(010)-oriented Li₂Nd₂Ge₃ surface [#63], terminated by 2 Li over Ge and, on the other side, terminated by Nd over 2 Ge by r2SCAN meta-GGA -> mean surface energy 1.22 J/m², mean tensile surface stress averaged over directions 0.6 N/m
monoclinic Nb₆C₅, neutral V_C defect, site 2a at 0 0 0, C-rich by r2SCAN meta-GGA -> formation energy 1.21 eV
monoclinic Cu2SiS3 [Cc], (010) surface, ending in S over CuSiS, from the bulk band edges by HSE06 hybrid DFT -> electron affinity 3.52 eV
YBiO₃ [#62], N_O defect, site 8d at 0.18 0.57 0.66 by HSE06 hybrid DFT -> transition level above valence band (+3/+2) 0.15 eV, transition level below conduction band (+3/+2) 3.79 eV
(013)-oriented SrAu₂P₄ surface [#70], terminated by P over P and SrAu₂ by r2SCAN meta-GGA -> outer atoms move out from slab middle (P) -0.24 Å
MgSeO₄ [#63], Cl_O defect, site 8f at 0 0.24 0.04 by r2SCAN with HSE06 band edges -> transition level above valence band (+1/0) 2.67 eV, transition level below conduction band (+1/0) 2.67 eV, transition level above valence band (0/-1) 3.11 eV, transition level below conduction band (0/-1) 2.23 eV
(101̄1)-oriented Nb₂Ru₃Ge₂ surface [#160], terminated by a half layer of Ge over Ru, Nb, Ru, Ge and Ru by r2SCAN meta-GGA -> work function 4.22 eV
Sr₃P₆O₆N₈ [#147], electron self-trapping by r2SCAN meta-GGA -> trapping energy 1.40 eV, level below conduction band 5.08 eV, distortion energy 3.68 eV
post-perovskite MgGeO₃, Al_Ge defect by r2SCAN with HSE06 band edges (remark: further charges may be stable) -> zero phonon line (electron capture at charge 0) 3.31 eV, relaxation energy (electron capture at charge 0) 1.47 eV, mean phonon energy (electron capture at charge 0) 69 meV, lower bound on the Huang Rhys factor (electron capture at charge 0) 21.4, classical barrier to nonradiative capture (electron capture at charge 0) 0.58 eV, emission peak if radiative (electron capture at charge 0) 1.84 eV
Sc6Sn2C [Fm-3m], (100) surface, ending in Sc4C over Sc2Sn2 and, on the other side, ending in Sc2Sn2 over Sc4C by r2SCAN meta-GGA -> mean surface energy 1.21 J/m², mean tensile surface stress averaged over directions 1.8 N/m
MgZnO2 [P3m1], N on O's site, site 1a at 0 0 0.61 by r2SCAN with HSE06 band edges -> unpaired electrons (charge +1) 2, unpaired electrons (charge 0) 1, unpaired electrons (charge -1) 0.00
(0001)-oriented Y₃Mg₃AgAu₂ surface [#189], terminated by Mg₃Au₂ over Y₃Ag by r2SCAN meta-GGA -> work function 3.53 eV
rutile SnO2 [P42/mnm], In on Sn's site next to Nb on Sn's site by PBE0 -> transition level above valence band (+1/0) 0.62 eV
(101̄1)-oriented La₆TaO₁₂ surface [#148], terminated by O over O and La by r2SCAN meta-GGA -> outer atoms move out from slab middle (O) 0.02 Å
(011̄2)-oriented Nb₂O₃F₃ surface [#166], terminated by a half layer of OF over Nb by r2SCAN meta-GGA -> surface energy 0.88 J/m2
delta-BiB₃O₆, Cl_O defect, site 4a at 0.21 0.31 0.54, in the growth that favours it most by r2SCAN with HSE06 band edges (remark: further charges may be stable) -> formation energy with Fermi level at valence band top (charge +1) -0.15 eV, formation energy with Fermi level at valence band top (charge 0) 4.33 eV